First-principles data

Task: estimate the PET-OMat-S (machine-learned potential) result for Ge3 Ni1 Ti4 [I4/mcm].
Answer: polycrystalline shear modulus in the Voigt-Reuss-Hill approximation 71.97 GPa, polycrystalline Young's modulus (Hill) 184.1 GPa, elastic modulus C$_{11}$ 261.6 GPa, elastic modulus C$_{12}$ 95.18 GPa, elastic modulus C$_{13}$ 71.44 GPa and elastic modulus C$_{33}$ 252.8 GPa